Q: What does HSE06 give for neutral W on the S site in orthorhombic W₃TaS₂Se₆ (space group Pmm2, #25) (simulation box of 24 atoms)?
A: The density of electronic states g(E) within roughly 0.4 eV on either side of the Fermi level is 0.033 states/eV per atom.

Q: What does rev-vdW-DF2 give for the (1 1 0) surface of cubic PdIrLa₂ (space group Fm-3m, #225) (10.1 Å thick layer) (remark: doubtful)?
A: The density of electronic states g(E) within roughly 0.2 eV on either side of the Fermi level is 0.614 states/eV per atom.

Q: What does r²SCAN+SOC give for Nb3Si2 (space group P4/mbm)?
A: The density of electronic states g(E) within roughly 0.4 eV on either side of the Fermi level is 0.541 states/eV per atom.

Q: What does r²SCAN give for the (0 1 0) surface of orthorhombic WVAsP (space group Pmn2₁, #31) (11.4 Å thick layer)?
A: The electron work function is 4.9 eV.